DFT results

According to rigid-ion Morse (force field), Sr2ZnO3 (P-3m1, trigonal) (remark: without LO-TO splitting) has a maximum zone-center phonon frequency (no LO-TO splitting) of 556 cm⁻¹.
At the LDA level, COS (R3m, rhombohedral) shows a volume of 17.8 Å³/atom.
At the PBEsol level, MgPbSn2Te4 (Cmmm, orthorhombic) shows a ΔE vs. P2/m order of -17.93 meV per atom.
According to HSE06, AlGaSSe2 (Cm) (Cm order with 71% unlike pairs) has a volume of 24.5 Å³/atom.